## gas-phase oxidative-addition TS for CuCl + HBr → CuHBrCl, via the spin-triplet route
ωB97X-D3(BJ) results
d(Br–H) of the breaking bond: 1.49 Å
Br–H Mayer BO (bond being broken): 0.77
length of the developing copper–bromine bond: 2.75 Å
Mayer bond order of the forming Cu-Br bond: 0.35
length of the developing copper–hydrogen bond: 2.03 Å
Mayer bond order of the forming Cu-H bond: 0.24